Simulation summary

- a-InGaZnO4 model prepared by cooling at 270 K/ps, Zn atom (bonded to 4 O at 1.87 to 2.13 Å), non-defective cell, melt-quench realization 5: r²SCAN (remark: such values missed their lab check; a learned potential made the glass) nuclear quadrupole coupling constant C_Q of ⁶⁷Zn 25.1 MHz, electric field gradient asymmetry parameter 0.83
- amorphous In-Zn oxide (In:Zn = 1:3), Zn atom (bonded to 3 O; to 4 O without the defect; 1.54 Å from the defect) at an O vacancy (charge 0; the missing O was bonded to 4 Zn; nearest metals Zn at 1.5 Å, Zn at 1.9 Å, Zn at 2.2 Å, Zn at 2.3 Å and Zn at 3.3 Å): HSE06 on r²SCAN geometries (remark: such values missed their lab check; a learned potential made the glass; includes a lasting rearrangement of the glass) nuclear quadrupole coupling constant C_Q of ⁶⁷Zn 18.8 MHz